PBEsol gives the (100) surface of Co2NiAgAl4 (Cmmm) (6.0 Å film) a surface energy σ of 2.0 J/m².

LDA gives In on the Ti site in C6Si5Ti (R3) (site fraction 1/4) a net magnetic moment of the simulation cell (spin only) of 0.963 μ_B and a largest local magnetic moment (spin contribution) of 0.190 μ_B.